DFT results

When a neutral Pd-on-Ni antisite in Pd₉Ni₂Te (P4/mmm, tetragonal) (24-atom supercell, elemental reference states) is calculated with MACE-MPA-0 (machine-learned potential), the defect formation enthalpy ΔH_f is -0.19 eV. We ran BEEF-vdW on the (10-10) surface of CoPtCu4 (P-3m1) (13.5 Å film) and found that its magnetic moment is 0.27 Bohr magnetons per atom.